DFT results

1. MgCdZnO₃ (No. 44): PET-MAD-S 1.6 (machine-learned potential) K_0 124 GPa
2. Sn3GeO8 (Pmmm): HSE06 calculated smallest direct gap 2.782 eV